{"formula": "Ba2LaNbO6", "sg": "C2/m", "case": "-1% (001) biaxial strain", "xc": "PET-OMAD-S (machine-learned potential)", "total energy per atom referenced to zero strain [meV/atom]": 1.219, "mean in-plane normal stress in the tension-positive convention [GPa]": -1.231}
{"formula": "AgF4Mn", "sg": "P-43m", "xc": "MACE-MPA-0 (machine-learned potential)", "maximum zone-centre vibrational frequency of the computational cell [cm-1]": 462.6}
{"formula": "Ni3Pd", "sg": "Fm-3m", "case": "at 8 GPa", "xc": "LDA", "N(E) within ~0.2 eV of EF [states/eV per atom]": 1.837, "DOS spin polarization near EF [%]": -36.91, "maximum local spin moment [μ_B]": 0.482}
{"formula": "AlCoNiPt", "sg": "Pmmm", "case": "+2% uniaxial deformation along [001]", "xc": "PBE", "N(E) within ~0.2 eV of EF [states/eV per atom]": 0.994, "⟨vF⟩ [10⁵ m/s]": 2.292, "DOS spin polarization near EF [%]": -66.64, "maximum local spin moment [μ_B]": 1.347}
{"formula": "PtSe4Sn", "case": "sheet, biaxial in-plane strain ε = +3%", "xc": "PBE", "IP [eV]": 5.69}
{"formula": "Si7C3Ge4", "sg": "R3m", "xc": "GFN1-xTB (tight binding)", "computed bandgap [eV]": 0.00}
{"formula": "PbZnO2", "sg": "P4/nmm", "xc": "PBEsol", "remark": "without LO-TO splitting", "highest optical phonon frequency at Γ [cm-1]": 546}
{"formula": "Ag2PbGeTe4", "sg": "Ama2", "case": "-0.8% biaxial strain in the (001) plane", "xc": "TPSS", "me* [m_e]": 0.40}
{"formula": "2H-GeSi", "xc": "HSE03", "computed lowest direct bandgap [eV]": 0.849}
{"formula": "Sr2HfMnO6", "sg": "P4/mmm", "xc": "RPBE", "remark": "not the ground state", "net magnetic moment μ [μB per atom]": 0.30}
{"formula": "Al5Ta3", "sg": "Pmmm", "xc": "BLYP", "N(E) within ~0.2 eV of EF [states/eV per atom]": 0.500}
{"formula": "MgZnO2", "sg": "P3m1", "case": "+1% biaxial strain in the (0001) plane", "experiment": "Mg0.5Zn0.5O (alloy): band gap = 4.5 eV (film, metastable solid solution)", "xc": "PBEsol", "computed bandgap [eV]": 1.83}